Within r²SCAN+D3(BJ)+SOC, RaGa2Br6 in R3 is found to have an energy of formation of -1.56 eV/atom.

Within HSE06 hybrid DFT, LaLuO3 in C2/m is found to have an energy of formation of -3.52 eV/atom.

A 2D slab of GaInSeTe in P3m1 (1L nanosheet) was studied in PET-MAD-S 1.6+D3(BJ) (machine-learned potential), where its energy of formation equals -0.42 eV/atom.

Within vdW-DF2, AlMg3Sc4 in P4/mmm (remark: doubtful: it includes the strain energy of another functional's geometry) is found to have an energy of formation of -0.15 eV/atom.

Al2B4N5P in R3 was studied in rev-vdW-DF2, where its energy of formation equals -0.81 eV/atom.

Within r2SCAN meta-GGA, Mg4Ag4Bi3Sb in I4mm is found to have an energy of formation of -0.15 eV/atom.

Within PET-MAD-S 1.6 (machine-learned potential), AgIn5Mg4 in P4/mmm is found to have an energy of formation of -0.12 eV/atom.

Within DFT (PBEsol), Ga2Pt2SnY2 in P1 is found to have an energy of formation of -0.93 eV/atom.

TaFe2Pt in I-4m2 was studied in optB88-vdW (remark: doubtful: it includes the strain energy of another functional's geometry), where its energy of formation equals -0.29 eV/atom.

Within DFT-LDA, ordered InTe0.25S0.75 in Fmm2 is found to have an energy of formation of -0.41 eV/atom.

Ca3Cu7Mg2 in R-3m was studied in r2SCAN meta-GGA, where its energy of formation equals -0.06 eV/atom.

Within HSE06 hybrid DFT, Sc3SiSnZn4 in P-6 is found to have an energy of formation of -0.53 eV/atom.

GeHg4Sn3Sr6 in C2 was studied in DFT (PBEsol), where its energy of formation equals -0.58 eV/atom.

NiPd3Au2Zn2 in Fmmm was studied in DFT (PBEsol), where its energy of formation equals -0.26 eV/atom.

Within PET-MAD-S 1.6 (machine-learned potential), Ag3Nb2Pd5Pt2 in Cm is found to have an energy of formation of -0.29 eV/atom.

LaP2Pt2Sr in P-3m1 was studied in DFT (PBEsol), where its energy of formation equals -1.28 eV/atom.